## junction between Al0.5625Ga0.4375P and AlAs0.5P0.5 grown on In0.0625Al0.9375P(001)
HSE06 with spin–orbit coupling results
barrier height for electrons going from Al0.5625Ga0.4375P to AlAs0.5P0.5: -0.138 eV
barrier height for holes going from Al0.5625Ga0.4375P to AlAs0.5P0.5: -0.076 eV
calculated bandgap of Al0.5625Ga0.4375P: 2.160 eV
calculated bandgap of AlAs0.5P0.5: 1.946 eV